According to PBEsol, wurtzite ZnSe has a ρ_calc of 5.370 g cm⁻³, an average nearest-neighbor distance of 2.437 Å, a length of lattice vector a of 3.973 Å, a lattice parameter c of 6.530 Å and an average of the 4 shortest interatomic distances from the Se site of 2.438 Å. Experimentally, ZnSe (P63mc) has a density of 5.26 g/cm³ (wurtzite, 300 K) and a = 3.98, c = 6.53 Å (wurtzite). According to PBEsol, Na2In (space group I4/mcm) has a ρ_calc of 2.865 g cm⁻³, an average nearest-neighbor distance of 3.191 Å, a length of lattice vector a of 7.945 Å, a lattice parameter c of 5.905 Å and an average of the 10 shortest interatomic distances from the In site of 3.239 Å.